PBEsol+SOC gives ScTiAg2 (space group Pmma) a computed band-gap energy of 0.00 eV.
MN15 predicts that GaInPAs (space group Pmm2) (under uniaxial strain of -2.4% in the [001] direction) has a computed band-gap energy of 2.46 eV.
PBEsol predicts that SnSiO₄ (space group I-4) (P = 5 GPa) has a computed band-gap energy of 2.86 eV.
HSE06 predicts that BaSr₂Zn intermetallic (space group P4mm) has a computed band-gap energy of 0.00 eV.